Calculated properties

We ran r2SCAN+rVV10 with HSE06 band edges on an In(101) coating on BaO(001) and found that its Schottky barrier to the conduction band is 0.94 eV.
We ran r2SCAN with hybrid band edges on a GaN channel with a Dy$_{0.7}$Ga$_{0.3}$O$_{1.5}$ dielectric (remark: a learned potential made the glass; this method failed a lab check: barrier for electrons; 4f levels left out) and found that its E$_{c}$(Dy$_{0.7}$Ga$_{0.3}$O$_{1.5}$) - E$_{c}$(GaN) is 1.066 eV.
We ran r2SCAN+rVV10 with HSE06 band edges on orthorhombic NiGe(001) on tetragonal Ba$_{4}$Sb$_{2}$O(001) (remark: this method failed a lab check: a barrier's change between two metals on one substrate) and found that its Schottky barrier to the conduction band is 0.58 eV and its Schottky barrier to the valence band is 0.38 eV.
When ZrGe on top of AlGaN$_{2}$(000$\bar{1}$) is calculated with r2SCAN with HSE06 band edges (remark: this method failed its lab check), the Schottky barrier to the conduction band is 1.48 eV and the Schottky barrier to the valence band is 2.70 eV.